DFT results

Q: What does r2SCAN give for the Sc-Fe-Zn compound Sc3Fe2Zn (space group P4/mmm)?
A: The reflectance at 450 nm is 42 %, the reflectance at 550 nm is 45 %, the reflectance at 633 nm is 51 % and the reflectance at 650 nm is 51 %.

Task: estimate the r2SCAN result for the Ca-Zn-Sn compound Ca3ZnSn2 (space group Pnma).
Answer: net spin moment 0.04 μ_B/atom

Q: What does r2SCAN give for CaZn3Ga2 (space group C2/m)?
A: The zz component of the Ca electric-field-gradient tensor in its principal axis system is 0.45 ×10²¹ V/m², the calcium electric field gradient (EFG) asymmetry parameter is 0.01, the Ca NQCC (absolute value) is 0.445 MHz and the highest nuclear quadrupole resonance frequency of calcium is 0.095 MHz.

Q: What does r2SCAN give for the Rh-Cu-In compound Rh5CuIn4 (space group P4/mmm)?
A: The interband part of Im ε(ω) at a photon energy of 3 eV is 11 and the interband part of Im ε(ω) at a photon energy of 5 eV is 7.9.